[r2SCAN+rVV10] Sr2Mg6Sn3 (P-62m), (10-10) surface, 22.4 Å film: density of states within about 0.2 eV of the Fermi energy = 0.267 states/eV per atom
[GGA-PBEsol] LaIr2Al3 (Cmcm), neutral La-on-Ir antisite, 24-atom cell: density of states within about 0.4 eV of the Fermi energy = 0.434 states/eV per atom